Compound, Symmetry, Theory, Result
Al4CoFe3, "P4/mmm, no. 123", r2SCAN, mean Fe Bader volume 17.5 Å3; mean Co Bader volume 18.5 Å3; mean Al Bader volume 6.7 Å3
SnY3CN, "P-3m1, no. 164", r2SCAN, mean Y Bader volume 15.0 Å3; mean Sn Bader volume 36.5 Å3; mean C Bader volume 19.5 Å3; mean N Bader volume 17.0 Å3
ZrLa4N4, "R-3m, no. 166", r2SCAN+rVV10, mean La Bader volume 24.7 Å3; mean Zr Bader volume 12.3 Å3; mean N Bader volume 14.5 Å3
AuK5Sb2, "R-3m, no. 166", r2SCAN+rVV10, mean K Bader volume 24.9 Å3; mean Au Bader volume 41.7 Å3; mean Sb Bader volume 60.2 Å3
IrTiO4, "Pc, no. 7", r2SCAN, mean Ti Bader volume 6.9 Å3; mean Ir Bader volume 12.1 Å3; mean O Bader volume 11.2 Å3
Bi2Ba6SbI3, "C2/m, no. 12", r2SCAN+rVV10, mean Ba Bader volume 31.7 Å3; mean Bi Bader volume 62.3 Å3; mean Sb Bader volume 60.2 Å3; mean I Bader volume 58.1 Å3
CrTi3Sb2P6O24, "P1, no. 1", r2SCAN+U, mean Cr Bader volume 8.1 Å3; mean Ti Bader volume 7.2 Å3; mean Sb Bader volume 26.0 Å3; mean P Bader volume 2.8 Å3; mean O Bader volume 15.4 Å3
RuMgNd2O6, "P21/c, no. 14", r2SCAN, mean Nd Bader volume 15.8 Å3; mean Mg Bader volume 4.4 Å3; mean Ru Bader volume 10.4 Å3; mean O Bader volume 12.4 Å3
YScCr2B8, Pmc21, r2SCAN, mean Y Bader volume 12.2 Å3; mean Sc Bader volume 9.6 Å3; mean Cr Bader volume 9.3 Å3; mean B Bader volume 9.1 Å3
RhTlLiF6, "Cmm2, no. 35", r2SCAN, mean Li Bader volume 3.5 Å3; mean Tl Bader volume 21.7 Å3; mean Rh Bader volume 12.1 Å3; mean F Bader volume 15.0 Å3
Pu3LaBa4O12, "C2/m, no. 12", r2SCAN+U, mean Ba Bader volume 24.6 Å3; mean La Bader volume 17.7 Å3; mean Pu Bader volume 15.5 Å3; mean O Bader volume 15.3 Å3
ordered Na1.5Li0.5Se, "P-4m2, no. 115", r2SCAN, mean Na Bader volume 10.2 Å3; mean Li Bader volume 4.5 Å3; mean Se Bader volume 54.8 Å3
AlZnMg2, "Cm, no. 8", r2SCAN, mean Mg Bader volume 7.2 Å3; mean Zn Bader volume 28.8 Å3; mean Al Bader volume 30.8 Å3
Fe8Nb3Ti, "R3m, no. 160", r2SCAN, mean Ti Bader volume 10.6 Å3; mean Nb Bader volume 15.2 Å3; mean Fe Bader volume 13.3 Å3
C18H14N8, P21/c, r2SCAN+rVV10, mean C Bader volume 9.2 Å3; mean H Bader volume 4.6 Å3; mean N Bader volume 18.9 Å3
GaNi6Si, "P4/mmm, no. 123", r2SCAN, mean Ni Bader volume 10.7 Å3; mean Ga Bader volume 10.9 Å3; mean Si Bader volume 10.7 Å3
Os2LuSi2, "I4/mmm, no. 139", r2SCAN, mean Lu Bader volume 14.1 Å3; mean Os Bader volume 21.8 Å3; mean Si Bader volume 11.8 Å3
BiY8Sb5, "I-4, no. 82", r2SCAN+rVV10, mean Y Bader volume 18.2 Å3; mean Bi Bader volume 41.8 Å3; mean Sb Bader volume 40.9 Å3
Ni3(PO4)(P2O7), P21/c, r2SCAN+U, mean Ni Bader volume 8.6 Å3; mean P Bader volume 2.9 Å3; mean O Bader volume 14.1 Å3
CuTiZr, "I4mm, no. 107", r2SCAN, mean Zr Bader volume 19.2 Å3; mean Ti Bader volume 13.3 Å3; mean Cu Bader volume 19.1 Å3
Sn5Se7, C2/m, r2SCAN+rVV10, mean Sn Bader volume 21.4 Å3; mean Se Bader volume 30.5 Å3
Ga7RhLa2, "P-4m2, no. 115", r2SCAN, mean La Bader volume 22.7 Å3; mean Rh Bader volume 21.9 Å3; mean Ga Bader volume 18.5 Å3
Ga2Ni2Sr, "Fddd, no. 70", r2SCAN, mean Sr Bader volume 18.9 Å3; mean Ni Bader volume 17.4 Å3; mean Ga Bader volume 19.8 Å3
PtMg8Ge2, "C2/m, no. 12", r2SCAN, mean Mg Bader volume 7.8 Å3; mean Pt Bader volume 58.6 Å3; mean Ge Bader volume 47.2 Å3